formula & case & functional & remark & result \\
\hline
Se in place of As at the interface of Au(001) on GaAs(001) & 1.56×10¹⁴ per cm² & r²SCAN & a lone dopant may differ; an idealized interface; this method failed its lab check on Si and Ge & relative energy (As site in bulk-like GaAs vs. main interface site) 0.95 eV; relative energy when substituting for As in the 8th GaAs atomic layer (main interface site = 0) 0.75 eV; E(As site, 4th atomic layer of GaAs) − E(main interface site) 0.31 eV; ΔE (substituting for As in GaAs atomic layer 2, relative to the main interface site) 0.00 eV \\
substitutional In at the SiO$_2$/Si(110) interface, Si site, abrupt interface model & impurity sheet density 1.59×10¹⁴ cm⁻² & r²SCAN & energies inside the insulator are largely the cost of charging the slab; an idealized interface; this method failed its lab check & energy difference ΔE for Si-site substitution in bulk-like Si, measured from the main interface site 0.20 eV; energy on the substitutional site in the fifth atomic layer of Si relative to the main interface site 0.16 eV; solute energy relative to the main interface site (Si site, third atomic layer on the Si side) 0.00 eV; ΔE (substituting for Si in Si atomic layer 2, relative to the main interface site) 0.02 eV; energy difference ΔE for Si-site substitution in the first Si atomic layer, measured from the main interface site 0.32 eV; relative energy (Si site in bulk-like SiO$_2$ vs. main interface site) 5.33 eV \\
As-doped Ti$_5$Si$_3$(10$\bar{1}$1)/Si(001) interface (As on Si site) & impurity sheet density 1.69×10¹⁴ cm⁻² & r²SCAN & another sort of site lies lower; the contact is strongly strained; an idealized interface; this method failed its lab check & energy of an interstitial in bulk Ti$_5$Si$_3$ relative to the main interface site -0.22 eV; relative energy (Si site in bulk-like Ti$_5$Si$_3$ vs. main interface site) -0.03 eV \\
N-doped Y$_3$Si$_5$(0001)/Si(111) interface (N on Si site) & impurity sheet density 1.3×10¹⁴ cm⁻² & r²SCAN & another sort of site lies lower; a lone dopant may differ; an idealized interface; this method failed its lab check & energy of the dopant on an interfacial Si site with respect to the main interface site 0.00 eV; relative energy (Si site in bulk-like Y$_3$Si$_5$ vs. main interface site) 0.83 eV; energy of an interstitial in bulk Y$_3$Si$_5$ relative to the main interface site 0.00 eV \\